1. In2SbBi [P21/m]: PW91 average DOS within approximately ±0.2 eV of the Fermi level 0.274 states/eV per atom
2. Mo4IrPt3 [Pmm2], -2.25% biaxial strain in the (001) plane: LDA average DOS within approximately ±0.2 eV of the Fermi level 0.542 states/eV per atom, average in-plane stress (σ_xx + σ_yy)/2 (tensile > 0) -16.73 GPa
3. NbCrMo [P3m1], on the lattice of NbWMo: PBE average DOS within approximately ±0.2 eV of the Fermi level 0.652 states/eV per atom, average Fermi velocity 5.886 10⁵ m/s
4. CoCuZnAl [P4mm], at 8 GPa: PBE average DOS within approximately ±0.2 eV of the Fermi level 0.421 states/eV per atom, average Fermi velocity 4.861 10⁵ m/s, DOS spin polarization near E_F 10.10 %, largest atomic spin magnetic moment 0.155 Bohr magnetons
5. ZrTi2N3 [P-3m1], -3% biaxial strain in the (0001) plane: PBEsol average DOS within approximately ±0.2 eV of the Fermi level 0.357 states/eV per atom, strain-induced change in total energy 30.18 meV per atom, average in-plane stress (σ_xx + σ_yy)/2 (tensile > 0) -16.17 GPa
6. ordered NiGe0.25Si0.75 [R3], -1% biaxial strain in the (0001) plane: PBEsol average DOS within approximately ±0.2 eV of the Fermi level 0.366 states/eV per atom
7. Ag3Cd [Pnnm], +0.5% biaxial strain in the (100) plane: PW91 average DOS within approximately ±0.2 eV of the Fermi level 0.272 states/eV per atom
8. TiNbCN [P4/mmm]: AM05 average DOS within approximately ±0.2 eV of the Fermi level 0.382 states/eV per atom, average Fermi velocity 7.180 10⁵ m/s
9. ordered Zr0.5Ti0.5N [R-3m], +2% biaxial strain in the (0001) plane: LDA (VWN) average DOS within approximately ±0.2 eV of the Fermi level 0.404 states/eV per atom
10. HfVO4 [P4/mmm]: r2SCAN average DOS within approximately ±0.2 eV of the Fermi level 0.135 states/eV per atom, DOS spin polarization near E_F 99.80 %, largest atomic spin magnetic moment 1.105 Bohr magnetons
11. Sr2MnO4 [I4/mmm]: PBEsol (remark: not the ground state; doubtful) average DOS within approximately ±0.2 eV of the Fermi level 0.088 states/eV per atom, DOS spin polarization near E_F 98.45 %
12. hcp Ni [P6_3/mmc]: PBE average DOS within approximately ±0.2 eV of the Fermi level 2.061 states/eV per atom, DOS spin polarization near E_F -83.79 %, largest atomic spin magnetic moment 0.661 Bohr magnetons [measured: Ni (fcc, Fm-3m): ordered moment 0.6 μB (for Ni, 0 K, neutron diffraction)]
13. TaGeSi [P3212]: AM05 average DOS within approximately ±0.2 eV of the Fermi level 0.352 states/eV per atom
14. LaVS4 [P2/m], on the lattice of LaVSe4: r²SCAN+D3(BJ)-ATM average DOS within approximately ±0.2 eV of the Fermi level 0.084 states/eV per atom, DOS spin polarization near E_F 97.32 %, largest atomic spin magnetic moment 1.688 Bohr magnetons
15. Hf3Cu4Ga2 [P-62m]: r2SCAN average DOS within approximately ±0.2 eV of the Fermi level 0.452 states/eV per atom
16. Ag5CuSb2 [Pm]: PBE+D3(BJ) average DOS within approximately ±0.2 eV of the Fermi level 0.244 states/eV per atom
17. NbMo [R-3m]: TPSS average DOS within approximately ±0.2 eV of the Fermi level 0.878 states/eV per atom
18. ZrWSiN [R3m], on the lattice of ZrTaSiN: r2SCAN average DOS within approximately ±0.2 eV of the Fermi level 0.675 states/eV per atom, average Fermi velocity 3.229 10⁵ m/s
19. AuN2 [Fmmm]: LAK average DOS within approximately ±0.2 eV of the Fermi level 0.602 states/eV per atom, average Fermi velocity 4.014 10⁵ m/s
20. TaMoN2 [P-3m1]: LDA average DOS within approximately ±0.2 eV of the Fermi level 0.399 states/eV per atom, average Fermi velocity 6.056 10⁵ m/s
21. ScIn2P2Bi [P-6m2]: LDA average DOS within approximately ±0.2 eV of the Fermi level 0.607 states/eV per atom
22. RuCu2Al6 [I4/mmm], +3% biaxial strain in the (001) plane, other dimensions held: PBEsol average DOS within approximately ±0.2 eV of the Fermi level 0.429 states/eV per atom, average in-plane stress (σ_xx + σ_yy)/2 (tensile > 0) 6.309 GPa
23. TaSnS3Se, two-dimensional structure, +2% biaxial strain in its plane: LDA average DOS within approximately ±0.2 eV of the Fermi level 0.350 states/eV per atom
24. PdReSe2Te2 [Pm], on the lattice of PtReSe2Te2: AM05 average DOS within approximately ±0.2 eV of the Fermi level 0.572 states/eV per atom